We ran r2SCAN+rVV10 on CsAu₃Se₂ (P-3m1) (temperature: 300 K) and found that its cubic-to-harmonic force ratio in percent at classical thermal displacements is 25, its % of heat-carrying phonon scattering from 4ph processes is 31 and its Wigner coherence term as a percentage of total κL is 20.
We ran r2SCAN on MgRuO₄ (Pnc2) (temperature: 600 K) and found that its cubic-to-harmonic force ratio in percent at classical thermal displacements is 23, its % of heat-carrying phonon scattering from 4ph processes is 8 and its Wigner coherence term as a percentage of total κL is 15.
When forsterite (magnesium orthosilicate) (Pnma) (temperature: 300 K) is calculated with r2SCAN, the cubic-to-harmonic force ratio in percent at classical thermal displacements is 13, the % of heat-carrying phonon scattering from 4ph processes is 4 and the Wigner coherence term as a percentage of total κL is 5.
When LaCo₃Cr₄O₁₂ (Im-3) (temperature: 300 K) is calculated with r2SCAN+U, the cubic-to-harmonic force ratio in percent at classical thermal displacements is 13, the % of heat-carrying phonon scattering from 4ph processes is 4 and the Wigner coherence term as a percentage of total κL is 4.
We ran r2SCAN on Al4B6O15 (R3) (at 600 K) and found that its cubic-to-harmonic force ratio in percent at classical thermal displacements is 16, its % of heat-carrying phonon scattering from 4ph processes is 11 and its Wigner coherence term as a percentage of total κL is 14.
We ran r2SCAN on YAlIrO₆ (P-31c) (temperature: 300 K) and found that its cubic-to-harmonic force ratio in percent at classical thermal displacements is 13, its % of heat-carrying phonon scattering from 4ph processes is 3 and its Wigner coherence term as a percentage of total κL is 3.
When Ga₃AlO₆ (R-3) (temperature: 600 K) is calculated with r2SCAN, the cubic-to-harmonic force ratio in percent at classical thermal displacements is 17, the % of heat-carrying phonon scattering from 4ph processes is 8 and the Wigner coherence term as a percentage of total κL is 17.
We ran r2SCAN on Y2SiO4S (Pbcm) (at 300 K) and found that its cubic-to-harmonic force ratio in percent at classical thermal displacements is 14, its % of heat-carrying phonon scattering from 4ph processes is 4 and its Wigner coherence term as a percentage of total κL is 11.